Simulation summary

Formula; Symmetry; Theory; Density [g/cm³]; Decomposition energy ΔEd (compound minus competing phases) [meV/atom]; Atomization energy per atom [eV per atom]; N(EF) [per eV per atom]
Mn2IrB2; Cmmm; r²SCAN; 10.84; 28; 5.60; 0.28